First-principles data

With DFT (r2SCAN), we obtain for substitutional O at the N site in an amorphous HfO2 stack between TiN(001) electrodes (at interface 1 in the electrode's terminating plane, bound to 5 Ti, defect density 8.6×10¹³ per cm²) (remark: one site in one model; only its sign was checked against measurements) a change in electron barrier height, ΔΦB,n (positive = higher EWF) of -0.04 eV.